BaGd2S4 (Pnma): calculated and measured properties

Density
- lab: 5.19 g/cm³ (CaFe2O4 type, X-ray density)
- lab: 5.13 g/cm³ (CaFe2O4 type, pycnometry)
- calculated, DFT-r2SCAN: 5.21 g/cm³
- calculated, r²SCAN+rVV10: 5.29 g/cm³